DFT results

Task: estimate the r²SCAN+rVV10 result for a (100)-oriented Ca$_2$GeS$_4$ surface [Pnma] (Ca termination above 2 S, from the bulk band edges).
Answer: ionization potential 6.88 eV

Task: estimate the r²SCAN result for a (010)-oriented Pt$_3$Sc$_2$Si$_2$ surface [Pbam] (Sc termination above Si).
Answer: surface energy σ 1.93 J/m^2